Calculated properties

formula  space group  system  functional  remark  result  measured
ZrTeSe2  #6  -  r2SCAN+D3(BJ)  -  mean distance between the Se site and its first-shell neighbors 2.742 angstrom  -
Sc8In2AlGa  #44  -  PET-OMat-S (machine-learned potential)  -  V/N 22.2 Å³/atom  -
ZnSe  #194  -  mTASK  -  calculated band gap 1.22 eV  ZnSe (zincblende, F-43m): band gap 2.7 eV (298 K)
BaTi2AlO6  #8  -1% uniaxial strain along [001]  HSE  -  net magnetic moment μ 0.10 μB/atom  -
CBr4  #121  at 3 GPa  HSE06+D3  -  electron effective mass 0.93 m_0  -
HfSn2SSe5  #156  +0.75% uniaxial strain along [1-100]  r2SCAN+D3(BJ)  -  calculated band gap 0.90 eV  -
Cu3BiO6  #65  -  r²SCAN  -  a-axis lattice constant 6.753 angstrom; b-axis length 9.810 angstrom; unit cell dimension c 3.367 angstrom; ρ 7.380 g/cm³; mean NN distance 1.913 angstrom  -
stannite Cu2CdGeSe4  #121  -3% biaxial strain in the (100) plane  GGA-PBEsol  -  strain energy per atom 8.820 meV/atom; average in-plane normal stress (+ tensile, − compressive) -2.060 GPa  -
Ni3Pt4Cu  P4/mmm  +1% uniaxial strain along [001]  GGA-PBEsol  -  density of electronic states g(E) within roughly 0.2 eV on either side of the Fermi level 1.370 states/eV per atom; spin polarization near the Fermi level -42.39 %; largest single-site spin moment (m_max) 0.695 μB; spin-orbit-induced magnetic anisotropy energy (positive for an easy axis) 0.218 meV/atom; MAE density (easy axis if positive) 2.688 MJ/m³; orbital part of the moment on the most strongly magnetic element 0.017 μB  -
AgBC4N4  #215  -  r²SCAN  -  V/N 18.9 Å³/atom  -
NaYSSe  #160  +1.5% shear strain between [0001] and [1-100]  SevenNet-l3i5 (machine-learned potential)  -  strain energy per atom 0.298 meV/atom; shearing stress 0.261 GPa  -
Li3In2  #166  +0.5% biaxial strain in the (0001) plane  PET-OMat-S (machine-learned potential)  -  strain energy per atom 0.275 meV/atom; average in-plane normal stress (+ tensile, − compressive) 0.448 GPa  -
Sr2OTe  P4/nmm  at 4 GPa  r²SCAN  -  directional harmonic mean hole mass ⟨1/mh*⟩⁻¹ 0.664 m_0; median photon energy hν for optical transitions 6.194 eV  -
CsMnFeCl6  #163  -  WC  not the ground state; doubtful: the smearing may have much effect on the result  net magnetic moment μ 1.06 μB/atom  -
BiZnSbO  P4/nmm  -  GGA-PBEsol  -  ΔEf -0.50 eV atom⁻¹  -
VPO5  #135  +2% uniaxial strain along [001], other dimensions held  r²SCAN  -  mean NN distance 1.540 angstrom; shortest V–X distance (X in the first shell) 1.560 angstrom; maximum first-shell V–neighbour separation r_max 1.560 angstrom  -